Computed values

Formula, System, Theory, Remark, ΔE_rxn (species adsorbed separately) [eV]
CH₃CH₂I* → CH₃CHI* + H* on Rh(111) already carrying 6.0 × 10¹⁴ Cl adatoms/cm², slab cell with a surface area of 1.01 nm², r2SCAN+rVV10//rev-vdW-DF2, not checked against measurements; the slab's lower magnetic state isn't used, 0.24